α-quartz SiO2(10-10) with 7.6 vicinal silanols per nm², etch step (*O)3Si(OH) + HF(g) → (*O)3SiF + H2O(g) (HF replacing OH, with a neighbouring group of the surface as the proton's relay), 1.31 nm² slab model / RPBE//r²SCAN+rVV10 (remark: not checked against measurements) / reactant adsorption energy (negative if bound) -0.32 eV / E_rxn (non-interacting products minus non-interacting reactants) -0.04 eV / ΔE_rxn from isolated reactants to adsorbed products (before desorption) -0.03 eV / energy required to desorb the volatile reaction product -0.01 eV
chlorine-covered silicon (001)-2×1 surface with its in-plane lattice parameter changed by +1.5%, reaction GeH4(g) + Cl* → H* + GeH3Cl(g) (exchange with a surface group; the two bonds swap partners) at a surface Si atom, lateral cell area of 2.44 nm² / ωB97M-V//r²SCAN+rVV10 with a CCSD(T) cluster correction (remark: not checked against measurements) / adsorption energy before reaction (negative if bound) -0.16 eV / reaction energy with both reactants and products at infinite separation 0.25 eV / energy of reaction from isolated reactants to adsorbed products, before any product desorbs 0.02 eV / energy needed to release the adsorbed product into the gas phase 0.23 eV